Calculated properties

We ran r2SCAN on r2SCAN+rVV10 geometries on a (-201)-oriented freestanding β-Ga$_{2}$O$_{3}$ (C2/m) film 6 cation layers thick (indexed on a 12.2 × 3.0 × 5.8 Å cell, at +2% biaxial strain, bare) (remark: not checked against measurements) and found that its γ$_{surf}$ (mean of both faces, relative to the equally strained crystal) is 0.96 J/m², its energy relative to the bulk β (C2/m) phase without strain is 250.6 meV per cation, its energy of the equally strained crystal that it was cut from relative to the bulk β (C2/m) phase without strain is 17.5 meV per cation and its magnitude of the vacuum-level offset between the two faces is 0.00 eV.
When a Ga atom (bonded to 5 O; 3.54 Å from the defect) at an O vacancy (charge +2; the missing O was bonded to 1 In and 2 Ga; nearest metals In at 1.9 Å, Ga at 2.0 Å, Ga at 2.1 Å, In at 3.3 Å and In at 3.4 Å) in amorphous In-Ga oxide (In:Ga = 1:2) is calculated with r2SCAN (remark: such values missed their lab check; a learned potential made the glass; includes a lasting rearrangement of the glass; the sign means little, as η is near 1), the ⁷¹Ga NMR quadrupolar coupling parameter C_Q is -27.2 MHz and the asymmetry η$_{Q}$ of the quadrupole coupling tensor is 0.92.
When interstitial Ta in monoclinic HfO2 (P21/c) (net spin 1 μB at charge 0 and 0 μB at charge -1) is calculated with r2SCAN (remark: the host also self-traps holes; such values missed their lab check), the emission linewidth at 0 K for hole capture by the -1 charge state is 0.42 eV.
When the gas-phase silylation MoH2Cp2 + SiH4 → MoH2(SiH3)Cp + CpH is calculated with transition-state theory with Eckart tunneling on r2SCAN-D4//ωB97X-D3(BJ) (remark: not checked against measurements; part of the path wasn't followed, so the barrier may be higher; needs a change of spin, so may be far slower), the singlet-channel log₁₀[k$_{∞}$(100 °C)/(cm³ molecule⁻¹ s⁻¹)] is -40.7, the singlet-channel log₁₀[k$_{∞}$(200 °C)/(cm³ molecule⁻¹ s⁻¹)] is -33.2, the singlet-channel log₁₀[k$_{∞}$(300 °C)/(cm³ molecule⁻¹ s⁻¹)] is -28.4 and the singlet-channel log₁₀[k$_{∞}$(400 °C)/(cm³ molecule⁻¹ s⁻¹)] is -25.2.